Calculated properties

HSE06 predicts that Ge-site Ti (Ti_Ge) in rutile GeO2 in P4_2/mnm (remark: this method missed its lab check) has a highest stable defect charge state of 0.00 e and a lowest stable charge state of -1 e.

r2SCAN with HSE06 band edges predicts that the Ta interstitial (Ta_i) in cubic BP (remark: a lower state may be missing; a charge may not be stable) has a highest stable defect charge state of 2 e.